## Cs2GeI4 [I4/mmm]
DFT-r2SCAN results
mean atomic volume: 47.7 Å³ per atom

## La2Cu5PdAl [Cm]
DFT-PBEsol results
remark: doubtful: the cell and its end members may not have kept one structure
formation energy referenced to the P-3m1 phases of La2Pd6Al and La2Cu6Al: 8.381 meV/atom